Calculated properties

tetragonal TiTaSb (100) (space group I4/mmm), t_film = 4.0 Å
functional: r2SCAN
E_vac − E_F: 4.22 eV

monoclinic Sr4Ca3Zn2 (010) (space group C2/m), t_film = 6.3 Å
functional: PBEsol
E_vac − E_F: 2.78 eV

cubic InNiGe (110) (space group F-43m), t_film = 8.4 Å
functional: r2SCAN
E_vac − E_F: 4.57 eV

NbCo (space group Pnma), (001) surface, 7.5 Å film
functional: PBEsol
E_vac − E_F: 4.15 eV

monoclinic FePt2Ni8 (100) (space group C2/m), t_film = 6.2 Å
functional: PBEsol
E_vac − E_F: 5.05 eV

orthorhombic ScTi3 (001) (space group Pmmn), t_film = 15.7 Å
functional: HSE06
E_vac − E_F: 3.37 eV

tetragonal HfRhPtIn (100) (space group I-4m2), t_film = 6.3 Å
functional: HSEsol+SOC
E_vac − E_F: 4.29 eV

La6Ag5Al (space group Cmmm), (010) surface, 8.0 Å film
functional: r2SCAN
E_vac − E_F: 3.01 eV